MoIr$_3$ (P6$_3$/mmc) (-0.5% biaxial strain parallel to (0001)) was studied in MS2 (remark: doubtful: the average over energy may be far from the value at the Fermi level itself, and can even change the other way), where its density of states within about 0.2 eV of the Fermi energy equals 0.576 states/eV per atom.
Within SOGGA11-X, ilmenite-type zinc metagermanate (R-3) (applied [1-100]–[0001] shear of +4.5%) is found to have a calculated lowest direct bandgap of 6.771 eV.